DFT results

Formula  Space group  System  Theory  Remark  Result
gas-phase abstraction Ir(EtCp)(cod) + CH3 → Ir(cyclo[C(CH2CH2)CHCHCHCH])(cod) + CH4  -  cod: 1,5-cyclooctadiene  ωB97X-D3(BJ)  -  length of the first reactant's carbon–hydrogen bond undergoing reaction 1.10 Å; C–H Mayer bond order in the first reactant (reacting bond) 0.97; Hirshfeld charge q_Ir in reactant 1 0.19 e; q_Hirshfeld(C) at the reaction site in the first reactant -0.12 e
gaseous Zr(NMe2)3  -  name: tris(dimethylamido)zirconium  ωB97M-V//ωB97X-D3(BJ)  -  Zr 4d contribution to the orbital from which the electron is removed in vertical ionisation 63 %; Zr 5s contribution to the orbital from which the electron is removed in vertical ionisation 30 %; root-mean-square orbital radius r_rms of the electron removed by vertical ionization 1.8 Å
diamond cubic elemental silicon  -  substitutional Tl dopant (Tl_Si), charge 0, spin 1/2, about C3v symmetry, nucleus: Si with 4 Si at 2.35 to 2.36 Å, 7.89 Å from the atom with the most spin, mean of 3 alike  r2SCAN on HSE06 geometries  probably depends on the cell's size; the isotropic part lacks core polarization  isotropic HFCC of ²⁹Si -3.04 MHz; anisotropic ²⁹Si hyperfine constant b (A∥ = a + 2b) -1.55 MHz
bare RuAl(110)  -  C atom (bonded to 3 H and N; C-N 1.47 Å; one of 6 alike) of intact adsorbed Ti(NMe2)4, coverage 1.00 per nm²  r2SCAN on r2SCAN+rVV10 geometries  -  Bader charge on C in the ground state 0.27 e; Bader charge on C in the core-hole state, including the charge of the hole -0.81 e; adsorbate's uptake of Bader electrons in response to core ionisation (overstates the charge transfer) 0.57; initial-state C 1s CLS range over like atoms (max − min) 0.35 eV
H2SO4-assisted Si(NH2)3-NHSiH3 + H2O reaction (aqueous Si–N cleavage, silicon nitride cluster model)  -  associative reaction path, 1 M etchant as a preformed complex, 3 added explicit waters  LC-ωPBE-D3(BJ)/SMD//B3LYP-D4  this method missed its lab check; the change with temperature is unreliable; probably overstates the barrier, as another protonated group would leave first; another path, with a much lower barrier, may be taken instead; ωB97M-V's Si-N barriers are far below those from measured etch rates  log10(k_Eyring/s⁻¹) per bond at 80 °C with 1 mol/L pre-associated etchant 6.8; log10(k_Eyring/s⁻¹) per bond at 160 °C with 1 mol/L pre-associated etchant 7.9
fcc platinum  -  Pt diffusion via vacancies, path: a nearest-neighbour hop  PBEsol  this method missed its lab check  migration volume (positive if pressure raises the barrier) 2.5 Å^3; minimum ∂E_m/∂ε_biax over orientations, (111) plane, tensile strain positive -53 meV/%; strain derivative of the migration barrier for biaxial strain in the (111) plane (tensile positive), maximum over orientations -19 meV/%; minimum strain derivative of the migration barrier over orientations, uniaxial stress along [100] (tensile strain positive) -104 meV/%; (∂E_m/∂ε)_max over orientations, uniaxial stress along [100], tension positive 40 meV/%
orthorhombic Pca21 HfO2 in which Y atoms clustered next to one another take 12.5% of the metal sites and 3.12% of the O atoms are removed to balance the charge  -  no external stress, supercell composition Hf28Y4O62  PBEsol  -  mean strain-clamped static permittivity, electronic plus ionic 26.0; ε_aa(0) at fixed strain, a being the long axis 21.7; strain-clamped static dielectric constant ε_bb 25.2; static dielectric constant along the polar c axis at fixed strain 31.1
interstitial O in amorphous In-Ga-Zn oxide (In:Ga:Zn = 1:4:1)  -  at a site where it rests at charge 0 as a peroxide ion, with O bonded to Ga at 1.89 Å, In at 2.11 Å, and O bonded to Ga at 1.94 Å, Zn at 2.10 Å  HISS  a learned potential made the glass; not checked against measurements, and a related check on crystals missed; one site in one model  E_c − ε(0/2-) 1.71 eV; ε(0/2-) − E_v 2.23 eV
Sc-substituted wurtzite AlN (16.7% cation-site substitution)  -  (0001) epitaxial film, +1% biaxial strain, alloy modeled by one Al40Sc8N48 SQS, polarization reversal of 48 formula units along the lowest path found without constraints  HSE06 on r2SCAN+rVV10 geometries  not checked against measurements  energy barrier for polarization reversal 70.8 meV per formula unit
structurally rearranged fluorine-bearing amorphous Al2O3 that has adsorbed 0.9 HF molecules per square nanometer  -  removal of one surface atom as AlF3(g), 1.11 nm² surface cell  r2SCAN+rVV10  not checked against measurements; a rebuilt layer, which a real surface needn't reach; an upper bound; one patch of a glass that a learned potential made  lowest removal energy found among the sites, with any ligands supplied by the surface 4.16 eV
fluorite-type CoSi2  Fm-3m  Pt on Co's site  r2SCAN  not checked against measurements  relaxation volume 9.1 Å^3; slope of the defect formation energy versus biaxial strain in the (001) plane (tensile positive) -89 meV/%; ∂E_form/∂ε for [100] uniaxial loading with free lateral relaxation, tensile strain positive -28 meV/%
nitrogen-doped 4H-SiC (P6_3mc) containing 1.0×10²¹ cm⁻³ of substitutional N_C (2.08% of that sublattice)  -  dopants: neutral and periodic, site: quasi-cubic, neighbors: 4 Si, lattice: undoped r2SCAN, site symmetry: 3m, SOC: off  r2SCAN  the same calculation in HSE06 missed its lab check; another form is close in energy, and other methods may prefer it  theoretical electron-induced band gap change in the pristine host (jellium model, equal carrier density) -0.009 eV; optical effective mass of the undoped host with the same number of electrons added in a jellium background 0.429 m0; unscreened plasma frequency of the undoped host with the same number of electrons in a jellium background 1.80 eV
gas-phase dissociative ionization e⁻ + Ge(iPr)Cl3 → Ge(iPr)Cl2⁺ + Cl + 2 e⁻  -  -  ωB97M-V//ωB97X-D3(BJ)  not checked against measurements  thermochemical reaction threshold ΔE(0 K) 11.45 eV
C11b MoSi2 bicrystal with Cl-for-Si substitution at its (112)[1-10] symmetric tilt boundary  -  areal solute density 2.44 atoms/nm²  r2SCAN  -  nearest-neighbour Cl–Si spacing (minimum) 2.19 Å; nearest-neighbour Cl–Mo spacing (minimum) 2.45 Å; Bader charge on the chlorine solute -0.88 e; grain boundary expansion relative to the clean boundary, measured along the boundary normal 0.04 Å
gas-phase protolysis Ir(EtCp)(cod) + HI → Ir(cod)I + EtCpH  -  EtCpH: 1-ethylcyclopentadiene, cod: 1,5-cyclooctadiene  ωB97X-D3(BJ)  -  r_Ir–I (new bond in product 1) 2.57 Å; Mayer's bond order for the new iridium-iodine bond in the first-listed product 0.88; Hirshfeld charge q(Ir) in the first product 0.19 e; length of the newly formed H–C bond in the second product 1.11 Å; Mayer bond order (MBO) of the newly formed H–C bond in the second product 0.92
amorphous In2O3 (a-In2O3)  -  In atom (bonded to 6 O; 3.22 Å from the defect) at interstitial H (charge +1; as a hydroxyl; nearest metals In at 2.7 Å, In at 2.8 Å, In at 3.1 Å, In at 3.2 Å and In at 3.2 Å)  r2SCAN  such values missed their lab check, which had only other elements; a learned potential made the glass; includes a lasting rearrangement of the glass  C_Q (e²qQ/h) of ¹¹⁵In -74 MHz; asymmetry parameter of the nuclear quadrupole interaction 0.74
Si2ON2  Cmc21  Re on Si's site  DD-RSH-CAM  spin-orbit coupling matters here, and is left out; less sure for a partly filled d or f shell; the host's gap may be too wide  ε(2+/1+) − E_v 1.50 eV; E_c − ε(2+/1+) 6.61 eV; ε(1+/0) − E_v 3.59 eV; E_c − ε(1+/0) 4.52 eV; ε(0/1-) − E_v 5.44 eV; E_c − ε(0/1-) 2.67 eV
third transition state in the aqueous cleavage of the Si-O bond of SiF3-OSi(NH2)3 (a cluster model of silicon oxynitride) by OH⁻  -  3 further explicit waters, etchant at 1 mol/L, associative path; at this point: Si-O forms  B3LYP-D4/C-PCM  -  length of the Si–O bond to the leaving group 1.692 Å; magnitude of the imaginary frequency ν‡ 69 1/cm; length of the partially formed Si-O bond 2.837 Å; angle of the bond being formed to the leaving-group bond 84 degrees
adsorbate-free Si(001)-(2×1) with one Sb atom immediately below the reaction site  -  reaction PH3(g) → PH2* + H* (dissociative adsorption) at the two atoms of one dimer (bare Si and bare Si), 2.36 nm² surface cell  HSE06-D3(BJ)//r2SCAN+rVV10  not checked against measurements; its electronic state is in doubt  energy of adsorption before reaction, with negative values for bound states -1.49 eV; energy of reaction, from isolated reactants to product -2.29 eV
initially bare TiN(100), then modified (N replaced by O: 8.4 per nm²)  -  recoil ejection of O from the surface, kick along the outward normal to the O atom, which has 5 O-Ti bonds to the surface and lies 0.18 Å below the highest atom, 0.71 nm² cell at 0 K, one trajectory after a recoil of 9.712 eV  r2SCAN molecular dynamics  -  local magnetic moment in the atomic spheres of the O at 49.93 fs 1.10 Bohr magnetons; local magnetic moment in the atomic spheres of the O at 60.57 fs 1.16 Bohr magnetons
ZrO2:Yb (Pca2₁, 12.5% cation-site substitution, 3.12% of O sites vacant for charge balance)  -  zero pressure, single Zr28Yb4O62 SQS realization, uniform (no nucleation or domain walls) switching through the tetragonal phase  r2SCAN+rVV10  -  mean anion displacement relative to the cations 0.399 Å; effective charge per anion over the polarisation reversal path -2.00 e
dissociative electron ionisation of an isolated CF3CF=CHF molecule into H⁺, neutral CF3CFCF and 2 outgoing electrons  -  parent molecule: (Z)-1,2,3,3,3-pentafluoropropene  ωB97M-V//ωB97X-D3(BJ)  -  thermochemical reaction threshold ΔE(0 K) 18.44 eV
GeCl(NH2)2⁻ formation through loss of neutral NH2 in DEA to gaseous GeCl(NH2)3  -  -  r2SCAN-D4//ωB97X-D3(BJ)  not checked against measurements  thermochemical reaction threshold ΔE(0 K) 1.11 eV
BPSG (Si28B6P4O75 model, Si:B:P = 14:3:2)  -  one NO molecule, at one cell's bottleneck, in a ring of 5 Si, 1 B, 1 P and 7 O atoms, centred 2.21 Å from the nearest atom of the undisturbed glass, closest contact N to B 2.52 Å, at the transition state  r2SCAN+rVV10  the glass is a bond-switching model; the search can miss sites where the gas takes an electron or reacts  q_Bader(molecule) -0.01 e; spin population on the molecule normalised to that of the free molecule 0.96; bond length of the molecule 1.164 Å; largest single-atom displacement of the glass network 0.44 Å; ΔE_strain of the amorphous host 0.27 eV